{"compound": "Ta5NbSb2", "space_group": "#115", "method": "WC", "remark": "doubtful: it includes the strain energy of another functional's geometry", "E_mix (ref. Nb3Sb and Ta3Sb, both Pm-3n) [meV per atom]": -0.003}